Calculated properties

Tetrakis(dimethylamido)hafnium adsorbed on a full inhibitor layer of hexafluoroacetylacetone (enol) (bound by Hhfac → C5HO2F6* + ½ H2; 2.7 per nm²) on clean Cu(111) (1.48 nm² supercell) was studied in transition-state theory on r2SCAN+rVV10 (remark: not checked against measurements; with estimated vibrations), where its log10 of the rate coefficient for molecular desorption in s⁻¹ at 150 °C equals 12.8. Within RPBE//rev-vdW-DF2, the dissociation step *CCHCHCCC → *CCHCHCC + *C on the (10-11) facet of Ru is found to have an activation energy (E_a) relative to the adsorbed reactant state of 1.22 eV. An O atom (bonded to 2 In, 1 Ga and 1 Zn; 3.28 Å from the defect) at an O vacancy holding one H (charge -1; as H on metal; the missing O was bonded to 2 In and 1 Ga; nearest metals In at 1.9 Å, In at 2.5 Å, Ga at 3.1 Å, Ga at 3.7 Å and Ga at 3.8 Å) in amorphous InGaZnO4 was studied in DFT (r2SCAN) (remark: such values missed their lab check; a learned potential made the glass; it may ionize in a larger cell; metals trap two of the electrons, and in HSE06 such forms are almost never as stable as charge +1; the sign means little, as η is near 1), where its ¹⁷O NMR quadrupolar coupling parameter C_Q equals -2.91 MHz and its quadrupolar asymmetry equals 0.92. Within rev-vdW-DF2, BH2F* → BHF* + H* on Mo(321) (remark: this method missed its lab check) is found to have an activation energy (E_a) relative to the adsorbed reactant state of 0.07 eV and an E_TS relative to the gas-phase reactant of -1.92 eV. Within PBE0-D3(BJ), the gas-phase reaction SiMe2Cl2 + NH3 → SiMe2Cl(NH2) + HCl (remark: not checked against measurements; the saddle lies below the separated products; the barrier from the reactants' complex may be much higher) is found to have a one-step activation enthalpy at 298 K relative to the separated reactants of 35.2 kJ mol⁻¹ and a ΔS^‡ of the elementary step at 298 K and 1 bar, vs. separated reactants of -147 J/(mol K). Within rev-vdW-DF2//r2SCAN+rVV10, the reaction [C2F3O2]* + MoO2Cl2 → Cl* + [C2F3O2]MoO2Cl* at a full inhibitor layer of CF3COOH (bound by CF3COOH + OH* → C2O2F3* + H2O; 3.6 per nm²) on amorphous Al2O3 with 7.2×10¹⁴ OH/cm² (1.11 nm² supercell) (remark: not checked against measurements; a chelated product may be lower; one patch of a glass that a learned potential made; other bonds change too; the slab has a lower form) is found to have a ΔE_rxn (separated reactants → adsorbed products) of 0.51 eV. Within r2SCAN-D4//PBE0-D3(BJ), the gas-phase reaction Al(CH3)ClI → AlClI + CH3 (remark: not checked against measurements) is found to have an enthalpy of reaction at 298 K of 313.9 kJ mol⁻¹. Within DFT (r2SCAN), the C54 TiSi2(001)/Ti-terminated TiN(111) coincidence interface containing interstitial B (solute density one per 1.38 nm², 7:19 coincidence cell, 4.2° rotation, TiN strained by -3.1% and -3.6%, cell setting with a shortest and c longest) (remark: not checked against measurements; an idealized interface, with no sites tried inside the TiN; may not be fully relaxed; the host has moments that may be an artifact; the interface was relaxed in a higher electronic state; the conductor would break within itself first) is found to have an energy to move a solute from an interstitial site in bulk TiSi2 to the TiN fracture surface (negative if bound) of 0.10 eV. Within LAK on r2SCAN geometries, an O atom (bonded to 1 In and 2 Ga; 3.39 Å from the defect) at an O vacancy (charge 0; the missing O was bonded to 3 Ga; nearest metals Ga at 1.4 Å, Ga at 1.7 Å, Ga at 1.9 Å, Zn at 3.5 Å and Zn at 3.5 Å) in a-InGaZnO (In:Ga:Zn = 1:3:2) (remark: such values missed their lab check; a learned potential made the glass; the sign means little, as η is near 1) is found to have a ¹⁷O NMR quadrupolar coupling parameter C_Q of -3.40 MHz. Within r2SCAN+rVV10, a freestanding anatase-phase (I41/amd) TiO2 nanosheet with (101) faces and 5 cation layers (zero adsorbate coverage) (remark: not checked against measurements) is found to have a mean cation–anion bond length in cation layer 1 (numbered from the surface, average of the two faces) of 1.918 Å, a mean cation–anion bond length in cation layer 2 (numbered from the surface, average of the two faces) of 1.943 Å and a mean cation–anion bond length in cation layer 3 (numbered from the surface, average of the two faces) of 1.943 Å. Within scalar-relativistic CCSD(T), the isolated neutral Si–Lu diatomic system (lowest-energy electronic solution found, vs. two non-interacting atoms) (remark: not checked against measurements) is found to have an interatomic potential at 1.8 Å of 2.813 eV, an interatomic potential at 2 Å of 0.147 eV and an interatomic potential at 2.2 Å of -1.464 eV. Within scalar-relativistic LDA, the isolated neutral H–Xe diatomic system (lowest state found, impact parameter b = 0, vs. E_cm) (remark: not checked against measurements) is found to have a r_min(E = 1000 eV) of 0.2113 Å and a r_min(E = 3000 eV) of 0.1126 Å. Within RPBE ΔSCF on r2SCAN+rVV10 geometries, a Ta atom (bonded to 5 N, and to 2 Al of the surface) of intact adsorbed Ta(NMe2)5 on RuAl(110) (clean surface) (surface coverage 1.00 nm⁻²) (remark: not checked against measurements; at best metastable, as a reacted form is lower; less sure for a transition metal in a compound) is found to have a core-level Ta 4f7/2 binding-energy shift (relative to Ta bonded to 5 N in gaseous Ta(NMe2)5, after adding the adsorbate-free surface's work function) of -0.27 eV. gaseous nBuSH (name: 1-butanethiol) was studied in ωB97X-D3(BJ), where its ZPE equals 3.625 eV. Within DD-PBE0 on HSE06 geometries, Al on Ga's site next to interstitial O in beta-Ga2O3 (C2/m) (charge -1, spin 1/2, on the Ga site with 6 O at a mean 2.00 Å, about C1 symmetry, nucleus: O with 3 Ga at 1.87 to 1.93 Å and 1 O at 2.13 Å, 2.13 Å from the atom with the most spin) (remark: this charge is never the stable one) is found to have a ¹⁷O isotropic hyperfine coupling constant of -50.8 MHz, an anisotropic ¹⁷O hyperfine coupling constant b (A∥ = a + 2b) of -29.0 MHz, a ¹⁷O quadrupolar coupling constant C_Q of 2.95 MHz and a net unpaired spin inside the atomic Voronoi polyhedron of 0.159 electrons. Within r2SCAN+rVV10, an M-phase (P21/c) HfO2 (001) film with 8 layers of metal ions and vacuum on both sides (per face and per 26 Å² cell: 2 O exchanged, each for 2 F) (remark: not checked against measurements) is found to have a mean bond distance for surface fluorine with 1 nearest-neighbour cation of 1.89 Å, an average Bader charge q(F) at surface sites with 1 nearest-neighbour cation of -0.66 e, a mean d(M–F_2c) at the surface of 2.08 Å, a mean Bader charge q_B of μ_2-F at the surface of -0.73 e, a mean d(M–O_3c) at the surface of 2.08 Å and a mean Bader charge q_B of μ_3-O at the surface of -1.30 e. Within HISS, an oxygen–silicon divacancy (VO–VSi) in low quartz (silica) (M_tot = 0 μ_B at q = +2, M_tot = 1 μ_B at q = +1, metastable state at q = +2) (remark: a lower electronic state was found; it has rearranged away from the named sites; one charge is never the lowest (negative U); an unsure charge correction; other motions may carry the capture; the carrier changes its orbital on the way; one vibration describes it poorly; from an extrapolated curve; such barriers missed their lab check, and real ones can be far lower) is found to have a Marcus electron-capture barrier, q = +2 of 0.36 eV. aqueous [Hf(C2H4NO2)(OH)5]²⁻ (pentagonal bipyramidal, singlet, ligand bound by 1 amine N and 1 carboxyl O; ligand, in any protonation state: glycinate) was studied in ωB97M-V/SMD//B3LYP-D4 with no outer waters, where its ε_HOMO equals -9.746 eV, its E_LUMO (possibly a diffuse state) equals 0.906 eV, its implicit solvation energy equals -885.3 kJ mol⁻¹ and its dipole moment about the center of mass equals 8.83 D. Within rev-vdW-DF2, the band of the antisymmetric C-H stretch of CH3 bonded to C (2 modes per cell) at the reacting site after the step Si-H* + Si(nPr)(OMe)3 → Si-Si(nPr)(OMe)2* + MeOH on Si(100)-(2×1):H with one H bonded to each Si of every dimer (cell area 1.2 nm²) (remark: the product may have lower forms) is found to have an average bond length for the stretching mode of 1.103 Å. Within DFT (r2SCAN), Te-doped Ge (Fd-3m, 8.1×10²⁰ cm⁻³, 1.85 at.% substitutional Te) (periodic arrangement of neutral dopant atoms, undoped bulk r2SCAN cell dimensions, without spin-orbit coupling, E_CBM evaluated at L) (remark: not checked against measurements) is found to have a valence-band shift ΔE_v relative to the undoped crystal, aligned at the host cores of -0.120 eV, a VBM spectral weight of 96 %, a proportion of the VBM wavefunction residing on Te of 2.9 %, an energy shift of the bottom of the conduction band on doping, with the cores of the host atoms lined up of -0.172 eV, a Bloch character retained by the conduction band edge of 87 % and a CBM weight on Te of 6.7 %. Within optB88-vdW//rev-vdW-DF2, *CH3NH decomposition to *CH3 + *NH over the Ni/Si-terminated (010) facet of NiSi (lattice constants b < a < c) (remark: not checked against measurements) is found to have an energy change of the surface reaction, each species adsorbed on its own of -0.86 eV. HF adsorbed on GaN(0001), with H on three in four of the top Ga atoms (coverage 0.95 per nm², intact) was studied in HSE06-D3//r2SCAN+rVV10 (remark: not checked against measurements; the slab has an unscreened polarization field), where its energy of adsorption, negative when adsorption is favorable equals -0.75 eV. the gas-phase reaction SnF4(C2H4) → SnF4 + C2H4 was studied in r2SCAN-D4//PBE0-D3(BJ) (remark: not checked against measurements; a ligand is only loosely held), where its bond dissociation energy at 298 K (as an enthalpy) equals 39.2 kJ mol⁻¹. Within DFT-PBEsol, HfO2:(V,N) in the polar Pca2₁ phase, 6.25% cation-site V and 3.12% anion-site N (fully relaxed, single Hf30V2O62N2 SQS) (remark: not checked against measurements) is found to have an arithmetic mean of the Voigt and Reuss bulk moduli of 179 GPa and an arithmetic mean of the Voigt and Reuss shear moduli of 100 GPa.